DFT results

Ba$_{2}$HFCl$_{2}$ (P$\bar{4}$m2) by PBEsol → static dielectric constant 8.9
ordered Ba$_{0.75}$Ca$_{0.25}$Te (Cmmm), (001)-plane biaxial strain: +2% by r2SCAN → static dielectric constant 13.7
KCsTe (F$\bar{4}$3m) by r2SCAN+D3(BJ)-ATM → static dielectric constant 6.0
FrLaO2 (P63/mmc), on the lattice of FrYO2 by PBEsol → static dielectric constant 16.5
CdBaSe$_{2}$O$_{6}$ (R$\bar{3}$) by PBEsol → static dielectric constant 12.7
Bi$_{4}$O$_{7}$ (P$\bar{1}$), (100)-plane biaxial strain: -1.5% by r2SCAN → static dielectric constant 33.6
Lu$_{2}$S$_{3}$ (Fddd) by PBEsol → static dielectric constant 16.3
half-Heusler IrTaGe, (110)-plane biaxial strain: -1% by PBEsol → static dielectric constant 25.5
ZrBa$_{6}$Se$_{6}$S$_{2}$ (I4/mmm) by r2SCAN → static dielectric constant 13.6
Li$_{2}$H$_{4}$O$_{2}$BrI (Pmm2) by r2SCAN+D3(BJ) → static dielectric constant 11.7
dolomite-type MgSrC$_{2}$O$_{6}$ by r2SCAN+D3(BJ) → static dielectric constant 8.9
ordered CuTa$_{0.75}$Nb$_{0.25}$O$_{3}$ (C2) by PBEsol → static dielectric constant 14.5
Rb2ThAu2S4 (C2/m) by PBEsol (remark: doubtful: this method may have relaxed the cell to another structure than the given one) → static dielectric constant 15.5
CdLi$_{4}$N$_{2}$ (R$\bar{3}$m) by PBEsol → static dielectric constant 11.1
N$_{2}$H$_{8}$AtCl (F$\bar{4}$3m) by PBEsol → static dielectric constant 12.5
PbSrTeO$_{6}$ (P312), shear strain of +3% between the [0001] and [11$\bar{2}$0] directions by PBEsol → static dielectric constant 11.2
YCs$_{2}$SbTe$_{4}$ (P2/m) by PBEsol → static dielectric constant 22.8
Ag3NbSe4 (P-43m) by PBEsol → static dielectric constant 6.4
AgLi$_{2}$AsS$_{4}$ (I$\bar{4}$2m), (100)-plane biaxial strain: +1.5% by PBEsol → static dielectric constant 8.7
orthorhombic V$_{2}$O$_{5}$ (Pmmn), shear strain of +1.5% between the [010] and [100] directions by r2SCAN → static dielectric constant 16.6 [measured: unstrained V2O5 (Pmmn): static permittivity = 13.84]
CdB$_{2}$SiO$_{6}$ (R$\bar{3}$), keeping the CdB$_{2}$GeO$_{6}$ lattice by r2SCAN → static dielectric constant 10.6
ZnS (P3m1) by r2SCAN → static dielectric constant 8.5 [measured: ZnS (sphalerite, F-43m): static permittivity = 8.3 (at 10^12 Hz)]
VRbOBr$_{4}$ (C2) by r2SCAN (remark: doubtful) → static dielectric constant 6.8
NiSrSeO$_{6}$ (P312), 4 GPa by PBEsol (remark: doubtful) → static dielectric constant 10.7
NaK$_{5}$O$_{2}$Po (P4/mmm) by r2SCAN (remark: doubtful) → static dielectric constant 7.1
Sc2GaAlN4 (I-4) by PBEsol → static dielectric constant 11.7
KRbIn2As2O (Cm) by PBEsol (remark: doubtful) → static dielectric constant 15.0
KBiO2 (C2/c), +3% biaxial strain in the (010) plane by PBEsol → static dielectric constant 16.8
TaLi$_{3}$S$_{4}$ (P$\bar{4}$3m) by PBEsol → static dielectric constant 3.9
ZnRb$_{2}$GeTe$_{4}$ (I$\bar{4}$2m) by PBEsol (remark: doubtful) → static dielectric constant 11.6
ordered BaSi$_{0.5}$Ge$_{0.5}$O$_{3}$ (P2$_{1}$) by r2SCAN → static dielectric constant 10.3
PdCs$_{2}$H$_{4}$ (P4$_{2}$/mnm), +1.2% uniaxial strain parallel to [001] by PBEsol → static dielectric constant 6.3